DFT results

Within PBE0-D3(BJ)/SMD//B3LYP-D4, the rupture of the Al–O linkage in [Al(OH)$_3$-OSi(OH)$_3$]⁻, a cluster model of aluminum silicate, on reaction with HF$_2$⁻ under aqueous conditions (3 further explicit waters, etchant at 1 mol/L, a path on which the metal first binds the new group) (remark: this method missed its lab check; continuum solvation is poor at so high a charge; the metal has fewer neighbors than in many solids, so may react far more easily than its film; the metal may hold too few waters; ωB97M-V's barriers on metals are below measured ones; forms with a further bridge, which can be much lower, were left out) is found to have a free energy of activation ΔG$_{act}$ (25 °C, max. rise from reactants or any prior minimum) of 47.4 kJ/mol and a per-bond log10 TST rate (rate in s⁻¹) for 1 M etchant at T = 25 °C of 4.5.